[HSE06] hexagonal Li3P (P63/mmc): calculated bandgap = 1.44 eV